Calculations on a surface Si atom (bonded to Cl and 2 Si, and to C of the adsorbate; 1.8 Å below the adsorbate-free surface's top heavy atom; one of 2 alike) beside reacted C2H4 (inserted into a surface Si-Si bond) on Cl/Si(100)-(2×1) (1 ML, one Cl per dimer atom) (adsorption density 0.85 nm⁻²) with PBEsol ΔSCF on r²SCAN+rVV10 geometries (remark: other products may be lower) yield a core-level Si 2p3/2 binding energy (from the vacuum level of the adsorbate-free surface, calibrated to one measured line) of 105.82 eV and a core-level Si 2p3/2 binding-energy shift (relative to the substrate's own line) of 0.81 eV.